DFT results

Crystal	Case	Theory	Remark	Result
amorphous In2O3-ZnO-WO3 (35.9 mol% ZnO and 26.2 mol% WO3, balance In2O3)	-	r²SCAN+rVV10	a learned potential made the glass	electronic dielectric constant 4.24; static dielectric constant 17.4
amorphous Hf0.63Si0.31Sr0.06O1.12N0.55	-	r2SCAN	a learned potential made the glass	static dielectric constant 15.271
amorphous In0.4O0.6	Sb incorporated on the In site (Sb_In)	HSE06	this method failed its lab check; a learned potential made the glass; often metastable	standard deviation over sites of the transition level above valence band (+2/0) 0.20 eV
amorphous As30Ge24S26Se20	-	r²SCAN+rVV10	a learned potential made the glass; this method failed its lab check; its conductivities tend to be low	Allen-Feldman thermal conductivity (600 K) 0.165 W/(m K)